First-principles data

At the DFT (r2SCAN) level, Ge31Si (P-4m2) shows a calculated density of 5.20 g/cm^3, a signed distance to the hull of all other phases (positive above) of 0 meV/atom and an E_coh of 3.90 eV per atom.

At the DFT (r2SCAN) level, Sr4ThRh4Ge4H5F (I-4m2) shows a calculated density of 6.43 g/cm^3, an E_coh of 4.34 eV per atom and a Fermi-level density of states of 0.305 per eV per atom.

According to DFT (r2SCAN), V3MoN4 (P-4m2) has a calculated density of 6.82 g/cm^3, a signed distance to the hull of all other phases (positive above) of 194 meV/atom, an E_coh of 5.82 eV per atom and a Fermi-level density of states of 0.77 per eV per atom.

According to DFT (r2SCAN), TiWIr2Pt2Zn2 (P-4m2) has a calculated density of 16.26 g/cm^3, a signed distance to the hull of all other phases (positive above) of 122 meV/atom, an E_coh of 5.69 eV per atom and a Fermi-level density of states of 0.37 per eV per atom.

At the r2SCAN+U level, NaBa7Fe2Ti3Nb3O24 (R3m) shows a calculated density of 6.02 g/cm^3 and a signed distance to the hull of all other phases (positive above) of 12 meV/atom.

At the DFT (r2SCAN) level, Sn4Ge25 (I-4) shows a calculated density of 5.41 g/cm^3, a signed distance to the hull of all other phases (positive above) of 68 meV/atom, an E_coh of 3.71 eV per atom and a Fermi-level density of states of 0.23 per eV per atom.

At the r2SCAN+D3 level, Sr2HgTaO6 (P-1) shows a calculated density of 7.75 g/cm^3, a signed distance to the hull of all other phases (positive above) of 105 meV/atom and a Fermi-level density of states of 0.15 per eV per atom.

According to DFT (r2SCAN), ZnBe2Se3 (P3m1) has a calculated density of 4.66 g/cm^3, a signed distance to the hull of all other phases (positive above) of 38 meV/atom and an E_coh of 3.65 eV per atom.

According to DFT (r2SCAN), Fe2Co2NiAl (P-3m1) has a calculated density of 7.53 g/cm^3, a signed distance to the hull of all other phases (positive above) of 75 meV/atom, an E_coh of 4.80 eV per atom and a Fermi-level density of states of 0.79 per eV per atom.

At the DFT (r2SCAN) level, LaGaAs2 (Cmc21) shows a calculated density of 5.53 g/cm^3, a signed distance to the hull of all other phases (positive above) of 225 meV/atom and an E_coh of 4.05 eV per atom.

According to r2SCAN+rVV10, Mo2AsTe4 (R-3m) has a calculated density of 7.19 g/cm^3, a signed distance to the hull of all other phases (positive above) of 2 meV/atom and an E_coh of 3.84 eV per atom.

According to r2SCAN+rVV10, InGa2Se3S (Cc) has a calculated density of 4.77 g/cm^3, a signed distance to the hull of all other phases (positive above) of 38 meV/atom and an E_coh of 3.51 eV per atom.